Calculated properties

rev-vdW-DF2//r2SCAN+rVV10 run on bare TiN(100), reaction [C2F3O2]* + Mo(CO)6 → [C2F3O2]Mo(CO)5* + CO at a full inhibitor layer of CF3COOH (bound by CF3COOH → C2O2F3* + ½ H2; 5.6 per nm²), less one molecule per cell,, 1.78 nm² cell (remark: not checked against measurements; from a constrained structure, not a true saddle) finished: transition-state level, with the zero of energy at the separated reactants = 4.69 eV, barrier height measured from the adsorbed state = 5.23 eV
rev-vdW-DF2//r2SCAN+rVV10 run on OH-terminated amorphous HfO2 (6.7 OH nm⁻²), reaction O-H* + Hf(OiPr)4 → O-Hf(OiPr)3* + iPrOH (Hf(OiPr)4 = tetraisopropoxohafnium) at a full inhibitor layer of bis(dimethylamino)dimethylsilane (bound by SiMe2(NMe2)2 + H* → SiC4H12N* + C2H7N; 1.7 per nm²), simulation cell cross-section 1.19 nm² (remark: not checked against measurements; a surface atom is drawn up, over an unknown barrier; one patch of a glass that a learned potential made; the top may be a constrained point on the way into the layer) finished: transition-state level, with the zero of energy at the separated reactants = 0.46 eV, E_TS(inhibited) − E_TS(uninhibited), each at its best site = 2.59 eV